At the HSE level, sulfur substituting for oxygen (S_O) in β-Ga2O3 (charge +1, spin 1/2, on the O site with 3 Ga at a mean 1.91 Å, about C1 symmetry, nucleus: Ga with 3 O at 1.80 to 1.83 Å and 1 S at 2.22 Å, 2.22 Å from the atom with the most spin) (remark: this charge is never the stable one; the isotropic part lacks core polarization) shows an isotropic hyperfine parameter a(⁶⁹Ga) of -41.9 MHz and a Ga-69 dipolar hyperfine constant A_dip (A∥ = A_iso + 2A_dip) of -1.41 MHz.
According to r2SCAN on HSE06 geometries, a defect pair of iron substituting for gallium and zinc substituting for gallium (Fe_Ga–Zn_Ga) in GaN (charge -1, spin 5/2, about Cs symmetry, nucleus: Ga with 4 N at 1.91 to 1.96 Å, 3.19 Å from the atom with the most spin, mean of 2 alike) (remark: the isotropic part lacks core polarization; in a test radical the isotropic part was over 25% off the all-electron value) has an isotropic hyperfine parameter a(⁶⁹Ga) of 6.88 MHz and a Ga-69 dipolar hyperfine constant A_dip (A∥ = A_iso + 2A_dip) of 0.91 MHz.